Computed values

| formula | symmetry | method | energy of formation [eV per atom] |
|---|---|---|---|
| rhombohedral PuPb$_{2}$RbO$_{6}$ | R3, rhombohedral | r2SCAN+U | -1.83 |
| trigonal Sr$_{2}$RaTe$_{3}$ | P$\bar{3}$m1, trigonal | r2SCAN+rVV10 | -2.01 |
| tetragonal Ga$_{7}$NiLa$_{2}$ | I4$_{1}$md, tetragonal | r²SCAN | -0.66 |
| monoclinic MnZnAc$_{2}$O$_{6}$ | C2/m, monoclinic | r2SCAN+U | -2.91 |
| triclinic C$_{18}$H$_{22}$CuN$_{4}$O$_{8}$S$_{2}$ | P$\bar{1}$, triclinic | r2SCAN+rVV10 | -0.36 |
| TiCoGe | P-62m | r²SCAN | -0.57 |
| trigonal Mn$_{2}$MgCsCl$_{8}$ | P$\bar{3}$, trigonal | r2SCAN+U+rVV10 | -1.68 |
| hexagonal NbTa$_{4}$S$_{8}$ | P6$_{3}$/mmc, hexagonal | r²SCAN | -1.28 |
| tetragonal AlMg | P4/mmm, tetragonal | r²SCAN | 0.01 |
| tetragonal Sn$_{4}$Pd$_{3}$NiSr$_{2}$ | P$\bar{4}$m2, tetragonal | r²SCAN | -0.65 |
| orthorhombic Ru$_{2}$ScB$_{3}$ | Cmcm, orthorhombic | r²SCAN | -0.67 |
| Sc5Sb3S | P63/mcm | r²SCAN | -1.28 |
| cubic SnGaZr$_{6}$ | Pm$\bar{3}$, cubic | r²SCAN | -0.35 |
| hexagonal GaBaGe | P$\bar{6}$m2, hexagonal | r²SCAN | -0.64 |
| CsCeHg2Br8 | P-1 | r2SCAN+rVV10 | -1.29 |
| trigonal RhHgLiF$_{6}$ | P$\bar{3}$1c, trigonal | r²SCAN | -2.06 |
| ScTi3Cu2 | P4mm | r²SCAN | -0.07 |
| pararammelsbergite (NiAs$_{2}$) | - | r²SCAN | -0.28 |
| V6Mn5Fe | Immm | r²SCAN | -0.20 |
| MoCrCo2 | Fm-3m | r²SCAN | 0.12 |
| Y2Co2SnSiC | Cm | r²SCAN | -0.54 |
| monoclinic InHF | C2/m, monoclinic | r2SCAN+rVV10 | -1.19 |
| Nb3RuPt2 | Pmma | r²SCAN | -0.50 |
| rhombohedral Sn$_{2}$InLiBr$_{6}$ | R3, rhombohedral | r2SCAN+rVV10 | -0.93 |
| monoclinic Rh$_{3}$Sr$_{2}$O$_{8}$ | C2/m, monoclinic | r²SCAN | -1.65 |
| monoclinic Y$_{4}$CaS$_{4}$ | C2/m, monoclinic | r²SCAN | -2.03 |
| orthorhombic PtRuMnV | Pmmm, orthorhombic | r²SCAN | -0.41 |
| trigonal Cr$_{2}$PdKO$_{8}$ | P$\bar{3}$, trigonal | r²SCAN | -1.58 |
| tetragonal Ga$_{5}$PdSc | P4/mmm, tetragonal | r²SCAN | -0.49 |
| orthorhombic Ag$_{3}$KBr$_{6}$ | Cmmm, orthorhombic | r2SCAN+rVV10 | -0.65 |
| Ca3Rh4Ge13 | Pm-3n | r²SCAN | -0.43 |
| K4La3BiS8 | R-3m | r2SCAN+rVV10 | -1.89 |